First-principles data

AmZnSbO (space group P4/nmm) by r2SCAN → DOS at EF with SOC 0.85 per eV per atom